Computed values

| crystal | symmetry | method | remark | result | lab value |
|---|---|---|---|---|---|
| Ca3MoO6(12-32) | R-3 | r2SCAN | - | surface energy 1.0 J/m² | - |
| Cu2FeO2(BO3) ludwigite | - | harmonic phonons (r2SCAN+U, with PBEsol+U's Born charges) | - | lowest optical phonon at Γ (negative if imaginary) by r2SCAN+U 55 cm⁻¹; mean phonon frequency by r2SCAN+U 440 cm⁻¹; zero-point energy by r2SCAN+U 81.9 meV per atom; top of the phonon spectrum by r2SCAN+U 1356 cm⁻¹; root-mean-square displacement of Cu along one axis at 0 K by r2SCAN+U 0.0404 Å; mean force constant of Cu by r2SCAN+U 209.9 N/m | - |
| Sr3PuN4 | Fmm2 | r2SCAN | - | bulk modulus 85 GPa | - |
| YTi2N3 | P-3m1 | r2SCAN | - | volume 11 Å³ per atom | - |
| β-Ga2Se3 | - | HSE06 | - | calculated least direct gap 2.11 eV | band gap 1.98 eV (β, 300 K, electrical) |
| YSc2O4 | Cmcm | r2SCAN | - | shear modulus 102 GPa; Young's modulus 257 GPa | - |
| MgPt5P | P4/mmm | r2SCAN | - | formation energy -0.6 eV per atom | - |
| Mg5Ga2 | Ibam | r2SCAN | - | density 3.07 g/cm³; energy above competing phases -10 meV/atom; cohesive energy 2.18 eV/atom; states at Fermi level 0.35 per eV per atom | - |
| Y3Cu3Sb4 | I-43d | r2SCAN, for one domain at 0 K | - | size of the longitudinal piezoelectric coefficient d along c 0.0 pC/N | - |
| BeSnAsP(22-1) | Cc | r2SCAN | may be polar | surface energy 1.0 J/m² | - |
| Dy2ZrS5(001) | Pnma | r2SCAN | - | surface energy 0.6 J/m² | - |
| Cs5K4Au | I4/mmm | r2SCAN | - | formation energy -0.1 eV per atom | - |
| BiSbS3 | Pnma | a photodiode's simulation (drift-diffusion, with HSE06's gap and AMSET on r2SCAN's bands) | - | photodiode bandwidth 1.90 GHz; bandwidth-efficiency product 1.90 GHz; saturation current density 830.2 A/cm²; quantum efficiency at 670 nm 100 % | - |
| Ce6NbO12 | R-3 | r2SCAN | - | free path beyond which half of the heat is carried at 300 K by the Boltzmann equation in r2SCAN 60.8 nm; share of the heat-carrying phonons' scattering that is by four-phonon collisions at 300 K by the Boltzmann equation in r2SCAN 4.2 % | - |
| Y2MgGa2(211) | P4/mbm | r2SCAN | - | surface energy 1.2 J/m² | - |
| Li4NiFe3(PO4)4 | Pm | r2SCAN+U | - | volume 10 Å³ per atom | - |
| Nb3AsTe3 | P63/m | r2SCAN+rVV10 | - | volume 24 Å³ per atom | - |
| AgZn3InS5 | P1 | r2SCAN | - | density 4.48 g/cm³; energy above competing phases 15 meV/atom; cohesive energy 3.25 eV/atom | - |
| Hf4Fe2In5 | P2/m | r2SCAN | - | bulk modulus 99 GPa | - |
| NaInCl4 | P2/c | r2SCAN+rVV10 | - | density 3.13 g/cm³; energy above competing phases 16 meV/atom; cohesive energy 3.16 eV/atom | - |
| Sr3YIr8 | P-4m2 | r2SCAN, from the optical spectrum | - | plasma energy of the free electrons 2.27 eV | - |
| tetragonal spinel Mn3O4 | - | r2SCAN+U | without scattering by spins | lattice thermal conductivity along a at 300 K by the Boltzmann equation in r2SCAN+U 15.69 W/(m K); lattice thermal conductivity along b at 300 K by the Boltzmann equation in r2SCAN+U 15.69 W/(m K); lattice thermal conductivity along c at 300 K by the Boltzmann equation in r2SCAN+U 8.44 W/(m K); lattice thermal conductivity in its best direction at 300 K by the Boltzmann equation in r2SCAN+U 15.69 W/(m K); mean lattice thermal conductivity with one isotope of each element at 300 K by the Boltzmann equation in r2SCAN+U 13.28 W/(m K) | thermal conductivity 7.23 W/(m K) (ceramic, 310.9 K, bulk density 4.21 g/cm3), thermal conductivity 7.23 W/(m K) (ceramic, 310.9 K, bulk density 4.21 g/cm3, not fully dense) |
| orthorhombic CaTiO3 | Pnma | r2SCAN+rVV10 | without LO-TO splitting | highest zone-center phonon frequency 820 cm⁻¹ | - |
| Al2Se2S | Imm2 | HSE06 | - | calculated least direct gap 3.26 eV | - |